Calculations on Sr4Au4InAg3 [No. 1] with PBEsol yield an average distance from In to its 10 nearest neighbors of 3.185 angstrom.